Calculated properties

Nb8Ir in I4/mmm
functional: HSE12s
mean density of states in a window of roughly ±0.2 eV centred on E<sub>F</sub>: 0.740 states/eV per atom

MgSc<sub>4</sub>Ag<sub>5</sub> in P4/mmm, no. 123
functional: HSE06
mean density of states in a window of roughly ±0.2 eV centred on E<sub>F</sub>: 0.568 states/eV per atom